DFT results

With DFT-PBEsol, we obtain for a (110)-oriented BaZnIn₄ surface (space group Cmcm) (thickness t = 9.0 Å) a work function φ of 3.29 eV.
Calculations on ordered Ga₀.₅Al₀.₅Cl₂ (space group P2₁/c) with DFT-PBEsol yield a minimum distance between any two atoms of 2.154 Å.
Calculations on a (10-10)-oriented AuPd₂InSn₂ surface (space group P-3m1) (thickness t = 7.9 Å) with DFT-r2SCAN (remark: doubtful) yield a work function φ of 4.42 eV.
With DFT-r2SCAN, we obtain for a film, in (001) orientation, of CaRhSn₂ (roughly 15 angstroms thick) (remark: doubtful) a DOS within ~0.2 eV of E_F of 0.421 states/eV per atom.
Calculations on a (001)-oriented La₆CN₂ surface (space group P-1) (thickness t = 8.3 Å) with DFT-HSE06 (remark: doubtful) yield a DOS within ~0.2 eV of E_F of 0.859 states/eV per atom.
Calculations on MgPt₄Ni₂Pd₂ (space group Imm2) with EAM (force field) yield a volume per atom of 14.5 Å^3/atom.
Calculations on Li₅NBr₂ (space group Immm) with DFT-HSE06 yield a calculated band gap E_g of 3.27 eV.
With vdW-DF2, we obtain for sulfur substituting for selenium in Ba₄BiSe₂ (space group I4₁/amd) (1/8 substitution) (remark: doubtful: it includes the strain energy of another functional's geometry) a substitution energy of -0.34 eV.
Calculations on Ni₃GeSi (space group P-6m2) with DFT-r2SCAN yield a formation energy of -0.36 eV atom⁻¹.
Calculations on a (100)-oriented BaAlSiF surface (space group P4/nmm) (thickness t = 12.6 Å) with SevenNet-l3i5 (machine-learned potential) yield a surface energy of 0.54 J m-2.
Calculations on a (10-10)-oriented YbPdPb surface (space group P-62m) (thickness t = 20.3 Å) with HSE12s (remark: doubtful) yield a DOS within ~0.2 eV of E_F of 0.411 states/eV per atom.
Calculations on chlorine substituting for sulfur (site 1 of 4) in CsCr₅S₈ (space group C2/m) (Cl doping level: 12.5%) with r2SCAN+rVV10 (remark: not the ground state) yield a calculated widest gap in the density of states around E_F of 0.390 eV and a calculated E_gap (HOMO-LUMO) of 0.000 eV.